{"compound": "Ca₂Ru₂Zn", "space_group": "Immm", "method": "DFT-r2SCAN", "mean Bader charge (Ca) [e]": 1.31, "mean Bader charge (Ru) [e]": -1.18, "mean Bader charge (Zn) [e]": -0.27}
{"compound": "La2PdP2", "space_group": "P63/mmc", "method": "DFT-r2SCAN", "mean Bader charge (La) [e]": 1.69, "mean Bader charge (Pd) [e]": -0.57, "mean Bader charge (P) [e]": -1.41}
{"compound": "LaHTe", "space_group": "P-6m2", "method": "DFT-r2SCAN", "mean Bader charge (La) [e]": 1.74, "mean Bader charge (H) [e]": -0.62, "mean Bader charge (Te) [e]": -1.12}
{"compound": "F₆NO₂Sb", "space_group": "Cmmm", "method": "r2SCAN+rVV10", "mean Bader charge (Sb) [e]": 3.41, "mean Bader charge (N) [e]": 1.07, "mean Bader charge (O) [e]": -0.08, "mean Bader charge (F) [e]": -0.72}